Simulation summary

compound; symmetry; method; remark; result
orthorhombic Ag2CuPS4; #40; DFT (r2SCAN); doubtful; hole conductivity effective mass (directional harmonic mean) 0.756 mₑ
tetragonal NaBaAgHfS4; #112; hybrid DFT (HSE06); -; volume per atom 26.0 Å^3/atom